{"formula": "α-Al2O3", "sg": "R-3c", "case": "vacancy of O, charge -1, spin 1/2, about C1 symmetry, nucleus: O with 4 Al at 1.84 to 2.04 Å, 2.04 Å from the atom with the most spin", "xc": "hybrid DFT (HSE06)", "remark": "this charge is never the stable one", "a_iso(¹⁷O) [MHz]": -50.7, "electron–nuclear dipolar coupling constant T for ¹⁷O (A∥ = A_iso + 2T) [MHz]": -5.66, "eQV_zz/h at the ¹⁷O nucleus [MHz]": 2.72, "quadrupolar asymmetry parameter ηQ": 0.51, "site spin magnetisation (Voronoi-cell integration) [electrons]": 0.047, "s-projected spin magnetization within the atom's PAW sphere [electrons]": 0.005}
{"formula": "monoclinic zirconium oxide", "sg": "P21/c, #14", "case": "missing zirconium atom (V_Zr), charge -1, spin 1/2, about C1 symmetry, nucleus: O with 2 Zr at 1.92 to 1.97 Å, 2.57 Å from the atom with the most spin", "xc": "PBEsol on HSE06 geometries", "remark": "the state is in doubt", "a_iso(¹⁷O) [MHz]": -4.47, "electron–nuclear dipolar coupling constant T for ¹⁷O (A∥ = A_iso + 2T) [MHz]": -5.11, "eQV_zz/h at the ¹⁷O nucleus [MHz]": 1.13, "site spin magnetisation (Voronoi-cell integration) [electrons]": 0.032}
{"formula": "bixbyite In2O3", "sg": "Ia-3", "case": "Co on In's site, charge +1, spin 1/2, on the In site with 6 O at a mean 2.18 Å, about S6 symmetry, nucleus: O with 4 In at 2.11 to 2.24 Å, 4.02 Å from the atom with the most spin, mean of 6 alike", "xc": "PBEsol on HSE06 geometries", "a_iso(¹⁷O) [MHz]": -0.81, "electron–nuclear dipolar coupling constant T for ¹⁷O (A∥ = A_iso + 2T) [MHz]": -0.91, "eQV_zz/h at the ¹⁷O nucleus [MHz]": 1.64, "site spin magnetisation (Voronoi-cell integration) [electrons]": 0.004}
{"formula": "monoclinic hafnium dioxide", "sg": "P21/c, #14", "case": "interstitial cobalt (Co_i), charge +3, spin 1, about Ci symmetry, nucleus: O with 4 Hf at 2.15 to 2.27 Å, 2.58 Å from the atom with the most spin, mean of 2 alike", "xc": "DD-PBE0 on HSE06 geometries", "a_iso(¹⁷O) [MHz]": -8.31, "electron–nuclear dipolar coupling constant T for ¹⁷O (A∥ = A_iso + 2T) [MHz]": -3.79, "site spin magnetisation (Voronoi-cell integration) [electrons]": 0.038}
{"formula": "zinc-blende SiGe", "sg": "F-43m", "case": "interstitial H next to interstitial O, an ordered alloy, charge 0, spin 1/2, about Cs symmetry, nucleus: O with 1 Si at 1.63 Å and 1 Ge at 1.85 Å, part of the defect, 2.6 Å from the atom with the most spin", "xc": "PBEsol on HSE06 geometries", "remark": "this charge is never the stable one", "a_iso(¹⁷O) [MHz]": -61.7, "electron–nuclear dipolar coupling constant T for ¹⁷O (A∥ = A_iso + 2T) [MHz]": -1.98, "site spin magnetisation (Voronoi-cell integration) [electrons]": 0.036}
{"formula": "indium gallium zinc oxide", "sg": "P2/m, #10", "case": "tin–oxygen defect pair (Sn_Ga–O_i), Ga and Zn ordered in rows, charge 0, spin 1/2, about C1 symmetry, nucleus: O with 1 Ga at 1.84 Å, 2 Zn at 2.14 to 2.15 Å and 1 In at 2.38 Å, with the most spin", "xc": "hybrid DFT (HSE06)", "remark": "this charge is never the stable one", "a_iso(¹⁷O) [MHz]": -73.6, "electron–nuclear dipolar coupling constant T for ¹⁷O (A∥ = A_iso + 2T) [MHz]": -87.0, "eQV_zz/h at the ¹⁷O nucleus [MHz]": -7.75, "quadrupolar asymmetry parameter ηQ": 0.33, "site spin magnetisation (Voronoi-cell integration) [electrons]": 0.519, "s-projected spin magnetization within the atom's PAW sphere [electrons]": 0.013}
{"formula": "HfZrO4", "sg": "Pc", "case": "Ge on Hf's site, polar orthorhombic phase, Hf and Zr in alternate (001) planes, charge +1, spin 1/2, about C1 symmetry, nucleus: O with 2 Hf at 2.01 to 2.24 Å and 1 Zr at 2.15 Å, 2.76 Å from the atom with the most spin", "xc": "PBEsol on HSE06 geometries", "a_iso(¹⁷O) [MHz]": -5.42, "electron–nuclear dipolar coupling constant T for ¹⁷O (A∥ = A_iso + 2T) [MHz]": -10.7, "eQV_zz/h at the ¹⁷O nucleus [MHz]": 1.46, "site spin magnetisation (Voronoi-cell integration) [electrons]": 0.068}
{"formula": "alpha-quartz silicon dioxide", "case": "magnesium–nitrogen defect pair (Mg_Si–N_O), charge -1, spin 1, about C1 symmetry, nucleus: O with 2 Si at 1.60 to 1.62 Å, 2.71 Å from the atom with the most spin", "xc": "hybrid DFT (HSE06)", "a_iso(¹⁷O) [MHz]": -4.03, "electron–nuclear dipolar coupling constant T for ¹⁷O (A∥ = A_iso + 2T) [MHz]": -1.18, "eQV_zz/h at the ¹⁷O nucleus [MHz]": -5.16, "quadrupolar asymmetry parameter ηQ": 0.27, "site spin magnetisation (Voronoi-cell integration) [electrons]": 0.015, "s-projected spin magnetization within the atom's PAW sphere [electrons]": 0.001}
{"formula": "disilicon dinitride oxide", "sg": "Cmc21, #36", "case": "tin incorporated on the silicon sublattice (Sn_Si), charge -1, spin 1/2, about C1 symmetry, nucleus: O with 1 Si at 1.62 Å and 1 Sn at 2.02 Å, 2.02 Å from the atom with the most spin", "xc": "r²SCAN on HSE06 geometries", "remark": "this charge is never the stable one; in a test radical the isotropic part was over 25% off the all-electron value", "a_iso(¹⁷O) [MHz]": -141, "electron–nuclear dipolar coupling constant T for ¹⁷O (A∥ = A_iso + 2T) [MHz]": -30.1}
{"formula": "rutile stannic oxide", "sg": "P42/mnm, #136", "case": "iron incorporated on the tin sublattice (Fe_Sn), charge -1, spin 5/2, about D2h symmetry, nucleus: O with 3 Sn at 2.05 to 2.07 Å, 4.67 Å from the atom with the most spin, mean of 2 alike", "xc": "PBEsol on HSE06 geometries", "a_iso(¹⁷O) [MHz]": -2.92, "electron–nuclear dipolar coupling constant T for ¹⁷O (A∥ = A_iso + 2T) [MHz]": -0.29, "eQV_zz/h at the ¹⁷O nucleus [MHz]": 6.38, "site spin magnetisation (Voronoi-cell integration) [electrons]": 0.010}
{"formula": "anatase titania", "case": "aluminum–vacancy defect pair (Al_Ti–V_O), charge +2, spin 1/2, about C1 symmetry, nucleus: O with 3 Ti at 1.93 to 1.99 Å, 2.71 Å from the atom with the most spin", "xc": "DD-PBE0 on HSE06 geometries", "remark": "the defect's images may have set the spin's place", "a_iso(¹⁷O) [MHz]": -8.41, "electron–nuclear dipolar coupling constant T for ¹⁷O (A∥ = A_iso + 2T) [MHz]": -7.69, "eQV_zz/h at the ¹⁷O nucleus [MHz]": -1.13, "site spin magnetisation (Voronoi-cell integration) [electrons]": 0.045}
{"formula": "wurtzite ZnO", "sg": "P63mc", "case": "Ag on Zn's site, charge 0, spin 1/2, about C3v symmetry, nucleus: O with 4 Zn at 1.98 to 2.00 Å, 3.17 Å from the atom with the most spin", "xc": "PBEsol on HSE06 geometries", "a_iso(¹⁷O) [MHz]": -5.16, "electron–nuclear dipolar coupling constant T for ¹⁷O (A∥ = A_iso + 2T) [MHz]": -0.19, "eQV_zz/h at the ¹⁷O nucleus [MHz]": 0.23, "site spin magnetisation (Voronoi-cell integration) [electrons]": 0.005}
{"formula": "β-Ga2O3", "sg": "C2/m", "case": "Fe on Ga's site, charge +1, spin 2, on the Ga site with 6 O at a mean 2.00 Å, about C1 symmetry, nucleus: O with 2 Ga at 1.84 to 1.94 Å and 1 Fe at 1.96 Å, 1.96 Å from the atom with the most spin", "xc": "r²SCAN on HSE06 geometries", "remark": "the ground state is unsure; in a test radical the isotropic part was over 25% off the all-electron value", "a_iso(¹⁷O) [MHz]": -23.9, "electron–nuclear dipolar coupling constant T for ¹⁷O (A∥ = A_iso + 2T) [MHz]": -4.15}
{"formula": "c-elemental silicon", "case": "indium–oxygen defect pair (In_Si–O_i), charge 0, spin 1/2, about Cs symmetry, nucleus: O with 2 Si at 1.62 to 1.64 Å, part of the defect, 1.62 Å from the atom with the most spin", "xc": "DD-PBE0 on HSE06 geometries", "a_iso(¹⁷O) [MHz]": -32.3, "electron–nuclear dipolar coupling constant T for ¹⁷O (A∥ = A_iso + 2T) [MHz]": -6.66, "eQV_zz/h at the ¹⁷O nucleus [MHz]": -4.99, "site spin magnetisation (Voronoi-cell integration) [electrons]": 0.048}